* AgIn₂Te₃I (space group P1), neutral indium vacancy (V_In) (next to 4 Te), 28-atom cell: DFT (r2SCAN) theoretical widest gap near the Fermi level 0.967 eV
* Ta2Mo5 (space group R-3m), (0001) surface, 6.4 Å film: DFT-PBEsol (remark: doubtful) density of states within about 0.2 eV of the Fermi level 0.928 states/eV per atom
* BaSrMg₄ (space group F4̄3m), neutral hydrogen interstitial defect (Hᵢ), 24-atom cell, from the pure elements: DFT (r2SCAN) defect formation energy -0.42 eV
* SrRhIrGe₂ (space group F222): PBEsol+DMFT largest lasting moment of a d shell in the paramagnet 0.006 μB, largest instantaneous moment of a d shell 1.153 μB, mass enhancement of the quasiparticles 1.023
* Ta₃WMo (1 0 0) (space group C2/m), 13.1 Å film: DFT-PBEsol surface energy 3.31 J/m²
* YRuGa₃ (space group Pm3̄m), substitutional indium on the gallium site (In_Ga) (10-fold site), 1 in 18: DFT-PBEsol substitution energy 0.67 eV
* YNi₂In (space group P6₃/mmc), neutral antisite yttrium on the indium sublattice (Y_In), 32-atom cell: PBEsol+DMFT largest lasting moment of a d shell in the paramagnet 0.068 μB, largest instantaneous moment of a d shell 0.991 μB
* Sc₄FeGa (0 1 0) (space group C2/c), 11.5 Å film: hybrid DFT (HSE06) density of states within about 0.2 eV of the Fermi level 0.563 states/eV per atom
* Ti₈AlSb₂ (1 1 0) (space group C2/m), 11.8 Å film: DFT-PBEsol density of states within about 0.2 eV of the Fermi level 1.266 states/eV per atom
* BaAg₂BSe₄ (space group I4̄2m), neutral silver vacancy (V_Ag), 32-atom cell, from the pure elements: DFT-PBEsol defect formation energy 0.63 eV
* AuSnSb₂ (space group I4̄2d), substitutional indium on the tin site (In_Sn), 1 in 8: DFT (r2SCAN) density of states within about 0.4 eV of the Fermi level 0.445 states/eV per atom
* TaMo₃Se₆Te₂ (space group Cm), neutral antisite tellurium on the molybdenum sublattice (Te_Mo) (site 1 of 3), 24-atom cell, from the pure elements: rev-vdW-DF2 (remark: doubtful: it includes the strain energy of another functional's geometry) defect formation energy 4.17 eV
* Na₂Li₂SrP₂ (space group R3̄m): SevenNet-l3i5 (machine-learned potential) bulk modulus 34 GPa
* Sr₂NiAuN (space group P4/mmm), neutral hydrogen interstitial defect (Hᵢ), 30-atom cell: r2SCAN+SOC density of states within about 0.4 eV of the Fermi level 0.494 states/eV per atom
* CdZnS₂ (1 1 0) (space group Pmc2₁), 3.4 Å film: DFT (r2SCAN) electron affinity 3.30 eV
* Eu₃Bi₂S₄F₄ (space group I4/mmm), two-dimensional crystal, 2 layers: r2SCAN+D3(BJ) cleavage energy 0.69 J/m²
* Ba3SrSn2Te6 (space group P1): SOGGA (remark: doubtful: it includes the strain energy of another functional's geometry) energy of mixing from Ba2SnTe3 and Sr2SnTe3 in the C2/c structure 8.249 meV/atom
* Ba₂SrNb₂O₈ (space group R3̄m): SevenNet-l3i5+D3(BJ) (machine-learned potential) (remark: doubtful: the cell and its end members may not have kept one structure) energy of mixing from Ba3Nb2O8 and Sr3Nb2O8 in the R-3m structure 17.80 meV/atom
* Bi2O2Se (space group I4/mmm), In substituting for Bi, 25% In: hybrid DFT (HSE06) lattice constant a 3.912 Å, lattice constant c 12.54 Å, mean distance from the doped site to its 4 nearest neighbours 2.222 Å, change in volume per atom 2.579 %
* NbWSe₃Te (space group P3m1), neutral tellurium vacancy (V_Te) (site 2 of 2), 48-atom cell, from the pure elements: rVV10 defect formation energy 1.97 eV
* ZrSeTe (space group P6₃mc): DFT (r2SCAN) (remark: doubtful: it includes the strain energy of another functional's geometry) energy of formation -1.31 eV per atom
* CaAlF6 (space group Fm-3m): DFT-PBEsol Poisson's ratio (Hill average) 0.352
* Ru₂TaNbC₃ (space group P1̄): DFT-PBEsol energy of formation -0.16 eV per atom
* SrYF₅ (space group C2/c), substitutional chlorine on the fluorine site (Cl_F) (2-fold site), 1 in 20: DD-r2SCANH theoretical widest gap near the Fermi level 10.91 eV, theoretical gap between filled and empty levels 10.91 eV
* Ti₄TaRu₃Cu₂ (space group Cm), neutral copper vacancy (V_Cu) (14-fold site), 30-atom cell: DFT (r2SCAN) density of states within about 0.4 eV of the Fermi level 0.652 states/eV per atom
* Gd2AgZn (space group P4/mmm): hybrid DFT (HSE06) net moment 3.76 μB per atom
* GeAs₂Te₄ (space group R3̄m), substitutional carbon on the arsenic site (C_As), 1 in 8: DFT (LDA) (remark: doubtful: it includes the strain energy of another functional's geometry) substitution energy 3.69 eV
* TaMo₃ (space group P4/mmm), neutral molybdenum vacancy (V_Mo) (site 3 of 4), 32-atom cell, Mo-rich: hybrid DFT (HSE06) (remark: doubtful: it includes the strain energy of another functional's geometry) defect formation energy 4.84 eV
* TiVO₄ (1 1 0) (space group Pmc2₁), 10.4 Å film: hybrid DFT (HSE06) surface energy 0.49 J/m²
* SrCa₃Au₄ (space group P4/mmm), neutral calcium interstitial (Caᵢ), 32-atom cell: hybrid DFT (HSE06) density of states within about 0.4 eV of the Fermi level 0.535 states/eV per atom
* Nb4Cr4CN3 (space group Amm2): DFT (LDA) density of states within about 0.4 eV of the Fermi level 0.425 states/eV per atom
* HfAuAg (space group I4mm), neutral silver vacancy (V_Ag), 27-atom cell, from the pure elements: DFT-PBEsol defect formation energy 1.12 eV